Computed values

- CsCl-type IrAl(110) / C11b WSi2(110) junction, layers listed bottom to top, 11:8 commensurate supercell, up to 1.9% strain, close-packed directions misaligned by 13° between successive crystals: PBEsol + SOC + Landauer transport (remark: the same calculation in r2SCAN missed its lab check on sharp joins of pure metals; an idealized interface; sensitive to the cell, as the crystal has few channels) resistance–area product (RA) 20.4 fΩ m², mean electron reflection probability 1 − ⟨T⟩, incident from the bottom IrAl lead 87.7 %, mean reflection probability, electrons incident from upper WSi2 69.8 %, Landauer–Büttiker conductance per unit area 0.03853 ×10¹⁵ S/m²
- interlayer of oxygen (3.4 atoms/nm²) sandwiched between two (0001) surfaces of C40-type TaSi2, bottom layer named first, in-plane close-packed directions parallel: r2SCAN + Landauer transport (remark: this method missed its lab check on sharp joins of pure metals; an idealized interface) resistance–area product (RA) 2.31 fΩ m², average reflection probability R 44.0 %, Landauer–Büttiker conductance per unit area 0.1905 ×10¹⁵ S/m²
- asymmetric 46.8° grain boundary (1 -12 8)/(14 -3 2) (Σ19) in fcc Cu: PBEsol + Landauer transport (remark: the same calculation in r2SCAN missed its lab check) resistance–area product (RA) 0.123 fΩ m², mean reflection coefficient for electrons arriving from the (1 -12 8) grain 13.7 %, mean reflection coefficient for electrons arriving from the (14 -3 2) grain 11.1 %, Landauer–Büttiker conductance per unit area 1.006 ×10¹⁵ S/m²
- Σ59 (3 3 10)[1-10] symmetric tilt grain boundary in bcc Mo: LAK + Landauer transport (remark: the same calculation in r2SCAN missed its lab check) resistance–area product (RA) 0.990 fΩ m², average reflection probability R 53.9 %, Landauer–Büttiker conductance per unit area 0.5443 ×10¹⁵ S/m²
- the hcp Ti(0001) / fcc Ir(111) junction, listed from the bottom up, matched at 13:16 surface cells, strained by up to 1.4%, each crystal's close-packed rows turned from the last one's by 14°: LAK + Landauer transport (remark: the same calculation in r2SCAN missed its lab check; an idealized interface; may not be converged) resistance–area product (RA) 2.73 fΩ m², mean electron reflectance for upward incidence from the lower Ti 58.7 %, average electron reflection coefficient, incident from the top Ir 85.9 %, Landauer–Büttiker conductance per unit area 0.2650 ×10¹⁵ S/m²
- O at 28.6 atoms per nm² sandwiched by CsCl-type RuAl(110) on either side, bottom layer named first, in-plane close-packed directions parallel: PBEsol + Landauer transport (remark: the same calculation in r2SCAN missed its lab check on sharp joins of pure metals; an idealized interface; tunneling, so only an order of magnitude; its magnetic state is unsure; a lower structure may exist) resistance–area product (RA) 180 fΩ m², average reflection probability R 99.6 %, Landauer–Büttiker conductance per unit area 0.005540 ×10¹⁵ S/m²
- (31-43) twinning boundary in Ti (hcp): PBEsol + Landauer transport (remark: the same calculation in r2SCAN missed its lab check; may depend on the cell's size; its magnetic state is unsure) resistance–area product (RA) 2.75 fΩ m², average reflection probability R 63.8 %, Landauer–Büttiker conductance per unit area 0.2315 ×10¹⁵ S/m²
- bcc Mo(110) / B32 LiAl(110) junction, bottom-up layer order, 4:1 surface-cell ratio, up to 0.3% applied strain, close-packed rows parallel: PBEsol + Landauer transport (remark: the same calculation in r2SCAN missed its lab check on sharp joins of pure metals; an idealized interface) resistance–area product (RA) 10.1 fΩ m², mean electron reflectance for upward incidence from the lower Mo 93.2 %, mean reflection probability, electrons incident from upper LiAl 68.4 %, Landauer–Büttiker conductance per unit area 0.08037 ×10¹⁵ S/m²
- hcp Ru(0001) / D019 Al3Y(0001) junction, layers listed bottom to top, 16:3 commensurate supercell, up to 0.4% strain, close-packed directions misaligned by 30° between successive crystals: PBEsol + Landauer transport (remark: the same calculation in r2SCAN missed its lab check on sharp joins of pure metals; an idealized interface) resistance–area product (RA) 1.69 fΩ m², mean electron reflectance for upward incidence from the lower Ru 78.9 %, mean reflection probability, electrons incident from upper Al3Y 38.8 %, Landauer–Büttiker conductance per unit area 0.3480 ×10¹⁵ S/m²
- Σ39 (111) twist grain boundary in fcc Ir: LAK + Landauer transport (remark: the same calculation in r2SCAN missed its lab check) resistance–area product (RA) 0.443 fΩ m², average reflection probability R 45.2 %, Landauer–Büttiker conductance per unit area 1.019 ×10¹⁵ S/m²
- the C11b WSi2(110) / 7.1 F atoms per nm² / C11b WSi2(110) junction, listed from the bottom up, close-packed rows parallel: PBEsol + SOC + Landauer transport (remark: the same calculation in r2SCAN missed its lab check on sharp joins of pure metals; an idealized interface; sensitive to the cell, as the crystal has few channels; a lower structure may exist) resistance–area product (RA) 11.5 fΩ m², average reflection probability R 60.5 %, Landauer–Büttiker conductance per unit area 0.05257 ×10¹⁵ S/m²
- (021) twin boundary of C54-structured TiSi2, with a the shortest axis and c the longest: r2SCAN + Landauer transport (remark: this method missed its lab check on pure metals' clean boundaries) resistance–area product (RA) 2.29 fΩ m², average reflection probability R 58.4 %, Landauer–Büttiker conductance per unit area 0.2551 ×10¹⁵ S/m²
- fcc Rh(111) / ~10 Å melt-quenched TiN / fcc Rh(111) junction, lowest-energy pick from 3 small samples, bottom up, close-packed rows parallel, leads twinned with respect to each other: LAK + Landauer transport (remark: the same calculation in r2SCAN missed its lab check on sharp joins of pure metals; a learned potential made the glass; the film is partly ordered) resistance–area product (RA) 5.59 fΩ m², average reflection probability R 92.6 %, Landauer–Büttiker conductance per unit area 0.1656 ×10¹⁵ S/m²
- fcc Cu(111) / fcc Ir(111) interface, energetically preferred of 3 small samples, layers given bottom to top with 13 and 12 surface cells, strained no more than 1.7%, upper close-packed rows at 16° to the lower, approx. 25% of atoms randomly exchanged between the two atomic layers at the interface: PBEsol + Landauer transport (remark: the same calculation in r2SCAN missed its lab check on sharp joins of pure metals; the mixing is imposed, and needn't be stable) resistance–area product (RA) 0.673 fΩ m², mean electron reflectance for upward incidence from the lower Cu 34.5 %, average electron reflection coefficient, incident from the top Ir 63.4 %, Landauer–Büttiker conductance per unit area 0.7267 ×10¹⁵ S/m²
- (11-25) twin boundary of MoP with the WC structure: PBEsol + Landauer transport (remark: the same calculation in r2SCAN missed its lab check on pure metals' clean boundaries) resistance–area product (RA) 1.78 fΩ m², average reflection probability R 57.0 %, Landauer–Büttiker conductance per unit area 0.3201 ×10¹⁵ S/m²
- Σ57 (871)[-111] symmetric tilt grain boundary in fcc Rh: r2SCAN + Landauer transport (remark: this method missed its lab check; a lower structure may exist; may not be converged) resistance–area product (RA) 0.245 fΩ m², average reflection probability R 36.2 %, Landauer–Büttiker conductance per unit area 1.480 ×10¹⁵ S/m²
- hcp Ru(0001) / 3 atomic planes of N-terminated rock-salt TiN(111) / fcc Rh(111) junction, bottom/middle/top, surface cell ratio 9:7:9, ε_max = 1.4%, in-plane rotation of close-packed rows between adjacent crystals 19° (lower interface), 19° (upper interface): r2SCAN + Landauer transport (remark: this method missed its lab check on sharp joins of pure metals; an idealized interface; it has moments that may be an artifact) resistance–area product (RA) 3.07 fΩ m², mean electron reflectance for upward incidence from the lower Ru 83.8 %, average electron reflection coefficient, incident from the top Rh 87.3 %, Landauer–Büttiker conductance per unit area 0.2787 ×10¹⁵ S/m²
- the Σ21 (111) twist grain boundary in fcc Al: LAK + Landauer transport (remark: the same calculation in r2SCAN missed its lab check) resistance–area product (RA) 0.289 fΩ m², average reflection probability R 28.3 %, Landauer–Büttiker conductance per unit area 0.9823 ×10¹⁵ S/m²
- hcp Ru(0001) / Al3-terminated C15 Al2Ca(111) junction, bottom-up layer order, 4:1 surface-cell ratio, up to 2.2% applied strain, close-packed rows parallel: r2SCAN + Landauer transport (remark: this method missed its lab check on sharp joins of pure metals; an idealized interface) resistance–area product (RA) 1.99 fΩ m², mean electron reflectance for upward incidence from the lower Ru 80.7 %, mean reflection probability, electrons incident from upper Al2Ca 47.3 %, Landauer–Büttiker conductance per unit area 0.3210 ×10¹⁵ S/m²
- bcc Mo(110) / FeB-type HfSi(010) junction, layers listed bottom to top, 10:2 commensurate supercell, up to 2.8% strain, close-packed directions misaligned by 4° between successive crystals: PBEsol + Landauer transport (remark: the same calculation in r2SCAN missed its lab check on sharp joins of pure metals; an idealized interface; may not be converged; a lower structure may exist) resistance–area product (RA) 5.84 fΩ m², mean electron reflectance for upward incidence from the lower Mo 89.6 %, mean reflection probability, electrons incident from upper HfSi 53.3 %, Landauer–Büttiker conductance per unit area 0.1225 ×10¹⁵ S/m²
- the Σ3 (55-1)/(117)[1-10] asymmetric tilt grain boundary in rock-salt TiC: r2SCAN + Landauer transport (remark: this method missed its lab check on pure metals' clean boundaries) resistance–area product (RA) 19.8 fΩ m², mean reflection coefficient for electrons arriving from the (55-1) grain 86.5 %, mean reflection coefficient for electrons arriving from the (117) grain 85.9 %, Landauer–Büttiker conductance per unit area 0.04358 ×10¹⁵ S/m²
- MnP-type RhSi 42° (5 -1 2)/(2 -1 -1) asymmetric GB: PBEsol + Landauer transport (remark: the same calculation in r2SCAN missed its lab check on pure metals' clean boundaries; a lower structure may exist; may not be converged; sensitive to the cell, as the crystal has few channels) resistance–area product (RA) 7.57 fΩ m², mean reflection coefficient for electrons arriving from the (5 -1 2) grain 58.1 %, mean reflection coefficient for electrons arriving from the (2 -1 -1) grain 67.7 %, Landauer–Büttiker conductance per unit area 0.08316 ×10¹⁵ S/m²
- Al-terminated θ-CuAl2(110) / MnP-type NiSi(010) junction, layers listed bottom to top, 4:3 commensurate supercell, up to 2.5% strain, close-packed directions misaligned by 13° between successive crystals: r2SCAN + Landauer transport (remark: this method missed its lab check on sharp joins of pure metals; an idealized interface; may not be converged) resistance–area product (RA) 1.72 fΩ m², mean electron reflection probability 1 − ⟨T⟩, incident from the bottom CuAl2 lead 65.0 %, mean reflection probability, electrons incident from upper NiSi 42.6 %, Landauer–Büttiker conductance per unit area 0.3123 ×10¹⁵ S/m²
- Σ33 (714)[11-2] symmetric tilt grain boundary in bcc Nb: r2SCAN + Landauer transport (remark: this method missed its lab check) resistance–area product (RA) 0.596 fΩ m², average reflection probability R 53.0 %, Landauer–Büttiker conductance per unit area 0.8890 ×10¹⁵ S/m²